First-principles data

clean Mo(110), Cl atom (bonded to 3 Mo of the surface; one of 2 alike) of the adsorbed product of the step MoO2Cl* → MoO2* + Cl* (earlier: MoO2Cl2 dissociates at its bond to Cl), 0.89 nm⁻² coverage by r2SCAN+rVV10 (remark: the product may have lower forms) => shortest Cl–Mo bond length to the surface 2.51 Å, longest adsorbate–surface Cl–Mo bond 2.57 Å, perpendicular height above the outermost heavy atom of the adsorbate-free substrate 1.9 Å
Rh_Ru substitutional defect in amorphous Ru₇₀Ta₃₀, unweighted average over sites by PBEsol on r2SCAN geometries (remark: not checked against measurements; a learned potential made the glass; sites were chosen for an easy hop of the host's atom) => solute–vacancy binding energy for an adjacent Ru vacancy (positive = attraction) 0.06 eV, migration energy for exchange with a neighbouring Ru vacancy 0.31 eV
the aqueous conversion of [CeF(OH)(H2O)5]⁺ (distorted capped trigonal prismatic, doublet) to [CeF(OH)(H2O)4]⁺ (octahedral, doublet), balanced by liquid water by ωB97M-V/SMD//B3LYP-D4 with no outer waters (remark: not checked against measurements) => standard Gibbs energy change (ΔG°, 25 °C) -7.2 kJ mol⁻¹
elementary step cyclo[CH(CH₃)CH₂CH₂CH₂CH₂]* → cyclo[C(CH₃)CH₂CH₂CH₂CH₂]* + H* on the Ir(211) surface by optB88-vdW//rev-vdW-DF2 (remark: not checked against measurements) => reaction energy at infinite separation of the adsorbed species -0.55 eV
pair of neutral Pd and Sn atoms in vacuum, lowest-energy state found, ratio of the interatomic potential to the unscreened nuclear repulsion by scalar-relativistic r2SCAN (remark: not checked against measurements) => interatomic screening function at 0.8 Å separation 0.0154, interatomic screening function at 0.9 Å separation 0.0108, interatomic screening function at 1 Å separation 0.00775, interatomic screening function at 1.1 Å separation 0.00555, interatomic screening function at 1.2 Å separation 0.00392, interatomic screening function at 1.3 Å separation 0.00271
gas-phase dissociative ionization e⁻ + TiCpMe3 → TiCpMe2⁺ + CH3 + 2 e⁻ by r2SCAN-D4//ωB97X-D3(BJ) (remark: not checked against measurements) => minimum energy thermochemically required for the reaction at 0 K 8.83 eV
pair of neutral Cr and Ba atoms in vacuum, putative electronic ground state by scalar-relativistic r2SCAN => ε_HOMO(R = 1.3 Å) -3.86 eV, ε_HOMO(R = 1.4 Å) -3.49 eV, ε_HOMO(R = 1.5 Å) -3.23 eV, ε_HOMO(R = 1.6 Å) -3.05 eV, ε_HOMO(R = 1.8 Å) -2.75 eV, ε_HOMO(R = 2 Å) -3.02 eV
Cl-terminated (-111) surface of monoclinic HfO₂ with 9.2 Cl atoms per nm², reaction Hf* + 4 Cl* + iPrOH(g) → Hf vacancy + HfCl3(OiPr)(g) + HCl(g) at a top Hf atom (originally bonded to 4 O and 3 Cl), A = 1.31 nm² per surface cell by HSE06-D3(BJ)//r2SCAN+rVV10 (remark: r2SCAN+rVV10 missed its lab check on which materials etch; includes the strain of a crowded layer; may include a rearrangement of the surface) => overall reaction energy, normalized per atom removed 1.89 eV